Computed values

We ran r2SCAN molecular dynamics on the recoil ejection of GeCl from the surface of pristine Ge(100) in the p(2×2) buckled-dimer reconstruction after an uptake of 0.8 HCl nm⁻² (COM kick to GeCl along the outward normal, E<sub>recoil</sub> = 6.716 eV, 3 Ge-Ge bonds to slab, group's Ge at depth 2.04 Å from topmost atom, A<sub>cell</sub> = 1.28 nm², T = 0 K, one run) and found that its ΔE<sub>pot</sub>(t = 165.79 fs) is 4.93 eV, its ΔE<sub>pot</sub>(t = 209.79 fs) is 5.22 eV and its ΔE<sub>pot</sub>(t = 260.39 fs) is 5.37 eV.
When the recoil ejection of H2O from the surface of hydroxylated monoclinic ZrO2(-111), with 2.3 terminal OH, 2.3 bridging OH and 2.3 H2O per nm² (kick along the outward normal to the group H2O as a whole, which has 1 O-Zr bond to the surface and whose O lies 0.23 Å below the highest atom, 1.33 nm² cell at 0 K, one trajectory after a recoil of 1.494 eV) is calculated with r2SCAN molecular dynamics (remark: may be off, as the trajectory didn't conserve energy well), the ΔE<sub>pot</sub>(t = 13.3 fs) is 0.36 eV, the ΔE<sub>pot</sub>(t = 29.8 fs) is 0.77 eV, the ΔE<sub>pot</sub>(t = 49.3 fs) is 0.97 eV, the ΔE<sub>pot</sub>(t = 71.8 fs) is 1.08 eV and the ΔE<sub>pot</sub>(t = 98.8 fs) is 1.15 eV.
When one impact of a neutral 5 eV O atom on rearranged form of amorphous Si3N4 with F and NH (incident along the normal, aimed at a point 0.1 Å from the highest Si atom, on a line that passes 0.69 Å from F 0.6 Å above the top and 0.10 Å from Si 0.8 Å below the top, slab at 0 K, depths below the host's highest atom, negative above it) is calculated with r2SCAN molecular dynamics (remark: the total energy wasn't well conserved; one trajectory, not a mean; a learned potential made the glass), the ΔE<sub>pot</sub>(t = 67.2 fs) is 2.13 eV, the ΔE<sub>pot</sub>(t = 70.2 fs) is 1.81 eV, the ΔE<sub>pot</sub>(t = 121.2 fs) is 1.95 eV, the ΔE<sub>pot</sub>(t = 143.7 fs) is 1.88 eV, the ΔE<sub>pot</sub>(t = 181.2 fs) is 0.20 eV and the ΔE<sub>pot</sub>(t = 257.7 fs) is 0.05 eV.
We ran r2SCAN molecular dynamics on the recoil ejection of Al from the surface of initially bare Al(100), then modified (added F: 12.6 per nm²) (kick along the outward normal to the Al atom, which has 6 Al-F and 2 Al-Al bonds to the surface and lies 1.16 Å below the highest atom, 1.27 nm² cell at 0 K, one trajectory after a recoil of 13.11 eV) and found that its ΔE<sub>pot</sub>(t = 62.16 fs) is 7.47 eV, its ΔE<sub>pot</sub>(t = 73.31 fs) is 8.87 eV, its ΔE<sub>pot</sub>(t = 89.49 fs) is 8.62 eV, its ΔE<sub>pot</sub>(t = 108.47 fs) is 8.62 eV and its ΔE<sub>pot</sub>(t = 131.36 fs) is 9.81 eV.